Computed values

| Crystal | Space group | Functional | Formation energy per atom [eV/atom] |
|---|---|---|---|
| AgIrO4 | P-1 | r²SCAN | -0.49 |
| LiAgCl4 | C2/c | r2SCAN+rVV10 | -1.01 |